Computed values

We ran transition-state theory on r2SCAN+rVV10 on the reaction [C4H7O]* + Hf(MeCp)2Me(OMe) → Me* + [C4H7O]Hf(MeCp)2(OMe)* (Hf(MeCp)2Me(OMe) = methoxo(methyl)bis(methylcyclopentadienyl)hafnium) at a full inhibitor layer of butanal (bound by butanal → C4H7O* + ½ H2; 4.0 per nm²) on W (110), bare (10 Pa gas pressure, 1.48 nm² cell) (remark: not checked against measurements; a product has no bond to the surface, and might desorb; from a constrained structure, not a true saddle; with estimated vibrations) and found that its log10 of net reaction events per site per second at 150 °C, disregarding competing reactions is -24.0, its log10 of net reaction events per site per second at 250 °C, disregarding competing reactions is -20.4 and its log10 of net reaction events per site per second at 350 °C, disregarding competing reactions is -18.0.

When the reaction O-H* + AlMe2(OiPr) → O-AlMe(OiPr)* + CH4 (AlMe2(OiPr) = isopropoxodimethylaluminium) at a full inhibitor layer of bis(dimethylamino)dimethylsilane (bound by SiMe2(NMe2)2 + H* → SiC4H12N* + C2H7N; 2.1 per nm²), less one molecule per cell, on amorphous SiO₂ film surface with an areal OH density of 4.1/nm² (10 Pa gas pressure, 1.45 nm² cell) is calculated with transition-state theory on optB88-vdW//r2SCAN+rVV10 (remark: not checked against measurements; one patch of a glass that a learned potential made; the reference layer relaxed to a lower form; the slab has a lower form; with estimated vibrations), the log10 of net reaction events per site per second at 150 °C, disregarding competing reactions is -3.1, the log10 of net reaction events per site per second at 250 °C, disregarding competing reactions is -0.5 and the log10 of net reaction events per site per second at 350 °C, disregarding competing reactions is -0.3.

When the reaction Ru(EtCp)2 → C14H17Ru* + H* (by C-H scission, on the surface's metal atoms; Ru(EtCp)2 = bis(ethylcyclopentadienyl)ruthenium) at a full inhibitor layer of 3-hexyne (bound by hexyne → C6H9* + ½ H2; 2.8 per nm²), less one molecule per cell, on bare TiN(100) (1.78 nm² cell, gas at 10 Pa) is calculated with transition-state theory on rev-vdW-DF2//r2SCAN+rVV10 (remark: not checked against measurements; assumes that the H is carried off; its electronic state is in doubt; with estimated vibrations), the log10 of net reaction events per site per second at 150 °C, disregarding competing reactions is -11.8, the log10 of net reaction events per site per second at 250 °C, disregarding competing reactions is -9.7 and the log10 of net reaction events per site per second at 350 °C, disregarding competing reactions is -8.3.

When the reaction HfCl4 → HfCl3* + Cl* on Ru (0001), bare (10 Pa gas pressure, 1.01 nm² cell) is calculated with transition-state theory on rev-vdW-DF2//r2SCAN+rVV10 (remark: this method missed its lab check on sticking probabilities; the product can fall back, so it assumes a further step that takes 1 s; the saddle may be that of another motion), the log10 of net reaction events per site per second at 150 °C, disregarding competing reactions is 0.2, the log10 of net reaction events per site per second at 250 °C, disregarding competing reactions is 0.2, the log10 of net reaction events per site per second at 350 °C, disregarding competing reactions is 0.2 and the log10 of net reaction events per site per second at 450 °C, disregarding competing reactions is 0.2.

We ran transition-state theory on optB88-vdW//r2SCAN+rVV10 on the reaction O-H* + MoO2Cl2 → O-MoO2Cl* + HCl at a full inhibitor layer of acetylacetone (enol) (bound by Hacac + OH* → C5H7O2* + H2O; 3.6 per nm²), less one molecule per cell, on amorphous Al₂O₃ film surface with an areal OH density of 7.2/nm² (10 Pa gas pressure, 1.11 nm² cell) (remark: not checked against measurements; from a constrained structure, not a true saddle; one patch of a glass that a learned potential made; the slab has a lower form; the top may be a constrained point on the way into the layer; with estimated vibrations) and found that its log10 of net reaction events per site per second at 250 °C, disregarding competing reactions is 0.4, its log10 of net reaction events per site per second at 400 °C, disregarding competing reactions is 0.3 and its log10 of net reaction events per site per second at 550 °C, disregarding competing reactions is 0.2.

We ran transition-state theory on r2SCAN+rVV10 on the reaction [C2H3O2]* + TiCl4 → Cl* + [C2H3O2]TiCl3* at a full inhibitor layer of acetic acid (bound by AcOH + OH* → C2H3O2* + H2O; 4.1 per nm²), less one molecule per cell, on amorphous TiO2 with 4.1 OH per nm² (1.46 nm² cell, gas at 10 Pa) (remark: not checked against measurements; one patch of a glass that a learned potential made; the product can fall back, so it assumes a further step that takes 1 s; with estimated vibrations) and found that its log10 of net reaction events per site per second at 150 °C, disregarding competing reactions is -4.6, its log10 of net reaction events per site per second at 250 °C, disregarding competing reactions is -6.2 and its log10 of net reaction events per site per second at 350 °C, disregarding competing reactions is -7.4.

We ran transition-state theory on HSE06-D3(BJ)//r2SCAN+rVV10 on the reaction MoCl5 → MoCl4* + Cl* at a full inhibitor layer of bis(dimethylamino)dimethylsilane (bound by SiMe2(NMe2)2 + H* → SiC4H12N* + C2H7N; 2.3 per nm²) on hydroxylated monoclinic ZrO₂(1̄11) facet bearing 4.5 bridging OH groups per square nanometer (10 Pa gas pressure, 1.33 nm² cell) (remark: not checked against measurements; from a constrained structure, not a true saddle; the final products' energy is unknown; the reference layer relaxed to a lower form; with estimated vibrations) and found that its log10 of net reaction events per site per second at 250 °C, disregarding competing reactions is -32.6, its log10 of net reaction events per site per second at 400 °C, disregarding competing reactions is -25.4 and its log10 of net reaction events per site per second at 550 °C, disregarding competing reactions is -20.8.

We ran transition-state theory on HSE06-D3(BJ)//r2SCAN+rVV10 on the reaction O-H* + hexyne → O-(hexyne·H)* (hexyne = 3-hexyne) on wurtzite CoO(0001) with 5.7 bridging OH per nm² (a model of cobalt's native oxide) (1.40 nm² cell, gas at 10 Pa) (remark: r2SCAN+rVV10 missed its lab check on sticking probabilities; a lower path may exist) and found that its log10 of net reaction events per site per second at 150 °C, disregarding competing reactions is -20.8, its log10 of net reaction events per site per second at 250 °C, disregarding competing reactions is -17.1, its log10 of net reaction events per site per second at 350 °C, disregarding competing reactions is -14.6 and its log10 of net reaction events per site per second at 450 °C, disregarding competing reactions is -12.7.

When the reaction O-H* + Hf(NEtMe)4 → O-Hf(NEtMe)3* + HNEtMe (Hf(NEtMe)4 = tetrakis(ethylmethylamido)hafnium) at a full inhibitor layer of butylphosphonic acid (bound by BuPO3H2 + OH* → PC4H10O3* + H2O; 3.3 per nm²) on amorphous HfO₂ film surface with an areal OH density of 6.7/nm² (10 Pa gas pressure, 1.19 nm² cell) is calculated with transition-state theory on rev-vdW-DF2//r2SCAN+rVV10 (remark: not checked against measurements; a structure isn't fully relaxed; from a constrained structure, not a true saddle; one patch of a glass that a learned potential made; other bonds change too; the final products' energy is unknown; with estimated vibrations), the log10 of net reaction events per site per second at 150 °C, disregarding competing reactions is -54.4, the log10 of net reaction events per site per second at 250 °C, disregarding competing reactions is -45.4 and the log10 of net reaction events per site per second at 350 °C, disregarding competing reactions is -39.3.

When the reaction Hf(OiPr)4 → C12H27HfO4* + H* (by C-H scission; Hf(OiPr)4 = tetraisopropoxohafnium) at a full inhibitor layer of butanethiol (bound by BuSH → C4H9S* + ½ H2; 6.1 per nm²), less one molecule per cell, on Cu (111), bare (10 Pa gas pressure, 1.48 nm² cell) is calculated with transition-state theory on optB88-vdW//r2SCAN+rVV10 (remark: not checked against measurements; a surface atom is drawn up, over an unknown barrier; an unconfirmed saddle; assumes that the H is carried off; with estimated vibrations), the log10 of net reaction events per site per second at 150 °C, disregarding competing reactions is -10.7, the log10 of net reaction events per site per second at 250 °C, disregarding competing reactions is -9.5 and the log10 of net reaction events per site per second at 350 °C, disregarding competing reactions is -8.6.

When the reaction NH2* + phenol → OPh* + NH3 on amorphous Si3N4 with 4.3 NH2 and 4.3 NH per nm² (1.16 nm² cell, gas at 10 Pa) is calculated with transition-state theory on r2SCAN+rVV10 (remark: this method missed its lab check on sticking probabilities; its edge-sharing tetrahedra may be unusually reactive; one patch of a glass that a learned potential made; the slab has a lower form; with estimated vibrations), the log10 of net reaction events per site per second at 150 °C, disregarding competing reactions is -3.8, the log10 of net reaction events per site per second at 250 °C, disregarding competing reactions is -3.3, the log10 of net reaction events per site per second at 350 °C, disregarding competing reactions is -3.0 and the log10 of net reaction events per site per second at 450 °C, disregarding competing reactions is -2.7.

We ran transition-state theory on rev-vdW-DF2//r2SCAN+rVV10 on the reaction O-H* + Ru(tmm)(CO)3 → O-Ru(CO)3(tmm·H)* (Ru(tmm)(CO)3 = tricarbonyl(trimethylenemethane)ruthenium) at a full inhibitor layer of trimethoxy(propyl)silane (bound by Si(nPr)(OMe)3 + H* → SiC5H13O2* + CH4O; 1.6 per nm²), less one molecule per cell, on amorphous Ta₂O₅ film surface with an areal OH density of 4.7/nm² (10 Pa gas pressure, 1.27 nm² cell) (remark: not checked against measurements; one patch of a glass that a learned potential made; the product can fall back, so it assumes a further step that takes 1 s; the slab has a lower form; with estimated vibrations) and found that its log10 of net reaction events per site per second at 150 °C, disregarding competing reactions is -7.2, its log10 of net reaction events per site per second at 250 °C, disregarding competing reactions is -7.5 and its log10 of net reaction events per site per second at 350 °C, disregarding competing reactions is -8.5.

When the reaction Ru(tmm)(CO)3 → Ru(tmm)(CO)2* + CO* (Ru(tmm)(CO)3 = tricarbonyl(trimethylenemethane)ruthenium) at a full inhibitor layer of 3-hexyne (bound by hexyne → C6H9* + ½ H2; 3.3 per nm²) on Mo (110), bare (10 Pa gas pressure, 1.54 nm² cell) is calculated with transition-state theory on r2SCAN+rVV10 (remark: not checked against measurements; from a constrained structure, not a true saddle; with estimated vibrations), the log10 of net reaction events per site per second at 150 °C, disregarding competing reactions is -17.5, the log10 of net reaction events per site per second at 250 °C, disregarding competing reactions is -14.7 and the log10 of net reaction events per site per second at 350 °C, disregarding competing reactions is -12.8.

When the reaction HfCl4 → HfCl3* + Cl* at a full inhibitor layer of butanethiol (bound by BuSH → C4H9S* + H*; 4.4 per nm²), less one molecule per cell, on clean NiSi(010) (Pnma setting, b the shortest axis) (10 Pa gas pressure, 1.13 nm² cell) is calculated with transition-state theory on optB88-vdW//r2SCAN+rVV10 (remark: not checked against measurements; a higher saddle may lie on the way; other bonds change too; the product can fall back, so it assumes a further step that takes 1 s; the reference layer relaxed to a lower form; the slab has a lower form; with estimated vibrations), the log10 of net reaction events per site per second at 150 °C, disregarding competing reactions is -6.8, the log10 of net reaction events per site per second at 250 °C, disregarding competing reactions is -6.9 and the log10 of net reaction events per site per second at 350 °C, disregarding competing reactions is -7.8.

When the reaction MoO2Cl2 → MoO2Cl* + Cl* at a full inhibitor layer of 3-hexyne (bound by hexyne → C6H9* + ½ H2; 3.4 per nm²), less one molecule per cell, on Co (0001), bare (10 Pa gas pressure, 1.47 nm² cell) is calculated with transition-state theory on optB88-vdW//r2SCAN+rVV10 (remark: not checked against measurements; from a constrained structure, not a true saddle; the product can fall back, so it assumes a further step that takes 1 s; the reference layer relaxed to a lower form; with estimated vibrations), the log10 of net reaction events per site per second at 250 °C, disregarding competing reactions is 0.5, the log10 of net reaction events per site per second at 400 °C, disregarding competing reactions is 0.4 and the log10 of net reaction events per site per second at 550 °C, disregarding competing reactions is 0.2.

We ran transition-state theory on HSE06-D3(BJ)//r2SCAN+rVV10 on the reaction Ru(tmm)(CO)3 → Ru(tmm)(CO)2* + CO (Ru(tmm)(CO)3 = tricarbonyl(trimethylenemethane)ruthenium) at a full inhibitor layer of butylphosphonic acid (bound by BuPO3H2 + OH* → PC4H10O3* + H2O; 1.4 per nm²), less one molecule per cell, on amorphous WO3 with 4.1 OH per nm² (a model of tungsten's native oxide) (1.46 nm² cell, gas at 10 Pa) (remark: not checked against measurements; an unconfirmed saddle; one patch of a glass that a learned potential made; with estimated vibrations) and found that its log10 of net reaction events per site per second at 150 °C, disregarding competing reactions is -11.0, its log10 of net reaction events per site per second at 250 °C, disregarding competing reactions is -9.1 and its log10 of net reaction events per site per second at 350 °C, disregarding competing reactions is -7.7.

When the reaction HfCp2Cl2 → Hf(C5H5)2Cl* + Cl* (HfCp2Cl2 = dichlorobis(cyclopentadienyl)hafnium) on amorphous MoO₃ with 4.1 OH/nm² (model of the native oxide on Mo) (10 Pa gas pressure, 1.46 nm² cell) is calculated with transition-state theory on HSE06-D3(BJ)//r2SCAN+rVV10 (remark: r2SCAN+rVV10 missed its lab check on sticking probabilities; a higher saddle may lie on the way; no saddle was found; one patch of a glass that a learned potential made; the product can fall back, so it assumes a further step that takes 1 s; with estimated vibrations), the log10 of net reaction events per site per second at 150 °C, disregarding competing reactions is 1.2, the log10 of net reaction events per site per second at 250 °C, disregarding competing reactions is -1.8, the log10 of net reaction events per site per second at 350 °C, disregarding competing reactions is -3.8 and the log10 of net reaction events per site per second at 450 °C, disregarding competing reactions is -5.3.